Within r2SCAN meta-GGA, BaRhPtGe$_{2}$ (barium rhodium platinum germanide) in I$\bar{4}$m2 is found to have a wavelength (dip in reflectance) of 460 nm and a reflectance (dip in reflectance) of 36 %.
Sc5Pd4Zn in P4/mmm was studied in r2SCAN meta-GGA, where its states at the Fermi level equals 0.70 per eV per atom.
Within r2SCAN meta-GGA, intermetallic Au$_{2}$ZrSn in I4/mmm is found to have a unscreened plasma energy of free electrons of 5.71 eV, a least unscreened plasma energy over polarisations of 5.33 eV, a lowest plasmon of 12.48 eV, a sunlight absorbed by an opaque piece of 39 %, a daylight through a 10 nm film of 17 % and a width of hyperbolic range of 0.00 eV.
Within r2SCAN meta-GGA, AgIrS2 in R-3m is found to have a gap slope with pressure of 6.8 meV/GPa, a calculated gap slope with log volume of -0.73 eV, a calculated least direct gap slope with log volume of -0.07 eV and a hydrostatic bulk modulus of 106 GPa.
intermetallic Rh$_{4}$Pd in Immm was studied in r2SCAN meta-GGA, where its interband ε2 (3 eV) equals 15 and its interband ε2 (5 eV) equals 3.8.
Within r2SCAN + spin-orbit coupling, Ba2CuO2Br in R-3m is found to have a valence spin splitting of 0.00 meV, a valence spin splitting coefficient α of 0.00 eV Å, a conduction spin splitting of 0.00 meV and a conduction spin splitting coefficient α of 0.00 eV Å.
Within r2SCAN meta-GGA, Ag$_{2}$GaBSe$_{4}$ in I$\bar{4}$ is found to have a field gradient Vzz (Ga) of -0.172 ×10²¹ V/m², a field gradient's asymmetry (Ga) of 0.00, a quadrupole coupling size (Ga) of 0.709 MHz, a highest NQR line (Ga) of 0.355 MHz, a field gradient Vzz (B) of 0.024 ×10²¹ V/m² and a field gradient's asymmetry (B) of 0.00.
Na2PbHgBr6 in R3 was studied in r2SCAN+rVV10, where its hole mass (in the ab plane) equals 1.8 m_e and its hole mass (along c) equals 1.3 m_e.
intermetallic Pd$_{2}$Zn$_{3}$ in R$\bar{3}$m was studied in r2SCAN meta-GGA, where its width of hyperbolic range equals 0.00 eV and its mean interband ε2 from 800 to 2500 nm equals 31.
Within r2SCAN+rVV10, intermetallic CaGaBi$_{2}$ in P4/mmm is found to have a nearest neighbours (Ca–Bi) of 3.36 Å and a nearest neighbours (Ga–Bi) of 3.36 Å.
Within r2SCAN+rVV10, KHg$_{2}$RhBr$_{8}$ (potassium mercury rhodium bromide) in P$\bar{1}$ is found to have an electrons per atom (filled shells, Br 4p) of 5.4 and a band centre from the valence band top (filled shells, Br 4p) of -2.08 eV.
PrAu3Al7 in R-3c was studied in r2SCAN meta-GGA, where its colour CIELAB (L*) equals 81, its colour CIELAB (a*) equals 0.00, its colour CIELAB (b*) equals 2 and its colour CIELAB (C*) equals 2.
Within r2SCAN meta-GGA, intermetallic Mg$_{3}$PdZn$_{2}$ in P4/mmm is found to have a resistivity times mean free path along worst axis of 12.7 ×10⁻¹⁶ Ω m².
Within r2SCAN meta-GGA, Cu13Au2 in P-1 is found to have a calculated band gap of 0.00 eV.
Within r2SCAN+U+rVV10 shifted to the HSE06 gap, Tl$_{6}$MnCl$_{8}$ (thallium manganese chloride) in Fm$\bar{3}$m is found to have a refractive index at long wavelengths of 1.97, an electronic permittivity of 3.88, a refractive index at 589 nm of 2.05, a Abbe number of 17, an onset of direct absorption at 1 per μm of 3.41 eV and a calculated onset above band gap of 0.19 eV.
intermetallic Co$_{2}$Ni$_{6}$Pt in C2/m was studied in r2SCAN meta-GGA, where its shear modulus equals 98.8 GPa, its Young's modulus equals 258 GPa, its Poisson ratio equals 0.31, its density equals 11 g/cm³, its hydrostatic bulk modulus equals 222 GPa and its universal anisotropy index equals 1.1.
Within r2SCAN+rVV10 shifted to the HSE06 gap, KCa2YBr8 in P2/m is found to have a refractive index at long wavelengths of 1.77, an electronic permittivity of 3.14, a refractive index at 589 nm of 1.81, a birefringence at long wavelengths of 0.027, a birefringence at 589 nm of 0.029 and a Abbe number of 31.
C$_{4}$H$_{8}$N$_{2}$O$_{4}$ in Pbca was studied in r2SCAN + spin-orbit coupling, where its valence spin splitting equals 0.00 meV, its valence spin splitting coefficient α equals 0.00 eV Å, its conduction spin splitting equals 0.00 meV and its conduction spin splitting coefficient α equals 0.00 eV Å.
Within r2SCAN+rVV10, Cu$_{2}$CrSe$_{4}$ (copper chromium selenide) in P$\bar{4}$2m is found to have an electron mass (in the ab plane) of 3.3 m_e and an electron mass (along c) of 1.5 m_e.
Within r2SCAN meta-GGA, V$_{2}$WGe$_{6}$ (vanadium tungsten germanide) in C222 is found to have a formation energy of -0.04 eV per atom.
Within r2SCAN meta-GGA, Mn$_{2}$Ge (manganese germanide) in I4/mmm is found to have a colour CIELAB (L*) of 78, a colour CIELAB (a*) of 0.00, a colour CIELAB (b*) of 4 and a colour CIELAB (C*) of 4.
Ba$_{7}$Ge(BO$_{3}$)$_{6}$ in R$\bar{3}$ was studied in r2SCAN meta-GGA, where its hole mass (in the ab plane) equals 12 m_e and its hole mass (along c) equals 12 m_e.
ZnVF$_{6}$ (zinc vanadium fluoride) in P$\bar{1}$ was studied in r2SCAN+U, where its electron mass (at 6° from a) equals 9.5 m_e and its electron mass (at 17° from the normal to the ac plane) equals 11 m_e.
Sc6Si2PSe3 in C2/m was studied in r2SCAN meta-GGA, where its nearest neighbours (Sc–P) equals 2.65 Å, its nearest neighbours (Sc–Si) equals 2.65 Å and its nearest neighbours (Sc–Se) equals 2.77 Å.
BaSr$_{2}$In$_{6}$O$_{12}$ (barium strontium indium oxide) in P$\bar{6}$ was studied in r2SCAN meta-GGA, where its electrons per atom (filled shells, Ba 5p) equals 5.9, its band centre from the valence band top (filled shells, Ba 5p) equals -11.13 eV, its electrons per atom (filled shells, In 5s) equals 0.6, its band centre from the valence band top (filled shells, In 5s) equals -4.26 eV, its electrons per atom (filled shells, In 5p) equals 0.8 and its band centre from the valence band top (filled shells, In 5p) equals -2.42 eV.
Within r2SCAN meta-GGA, intermetallic MgPdCuIn in F$\bar{4}$3m is found to have a colour CIELAB (L*) of 70, a colour CIELAB (a*) of 37, a colour CIELAB (b*) of -6 and a colour CIELAB (C*) of 38.
Li$_{2}$ScUS$_{4}$ (lithium scandium uranium sulfide) in P2/m was studied in r2SCAN meta-GGA, where its site moments (Sc) equals 0.12 μB and its site moments (U) equals 2.36 μB.
Within r2SCAN+rVV10, Au$_{2}$(SeO$_{3}$)$_{2}$(SeO$_{4}$) in Cmc2$_{1}$ is found to have a hole mass (along b) of 1.8 m_e, a hole mass (along a) of 3.2 m_e and a hole mass (along c) of 34 m_e.
Within r2SCAN meta-GGA, intermetallic YZr in Cmcm is found to have a states at the Fermi level per eV per atom of its element (Y 4d) of 0.78 and a states at the Fermi level per eV per atom of its element (Zr 4d) of 0.98.
Ba2Rh2Ga in R-3m was studied in r2SCAN+rVV10, where its mean Bader charge (Ba) equals 0.81 e, its mean Bader charge (Rh) equals -0.86 e and its mean Bader charge (Ga) equals 0.10 e.
Within r2SCAN meta-GGA, Na(O$_{2}$)$_{4}$ in R$\bar{3}$m is found to have a magnetisation of 0.26 T and a spin polarisation at Fermi level of -100 %.
intermetallic Ca$_{2}$Ag$_{3}$InSn$_{4}$ in P$\bar{4}$m2 was studied in r2SCAN meta-GGA, where its volume equals 25.1 Å³ per atom.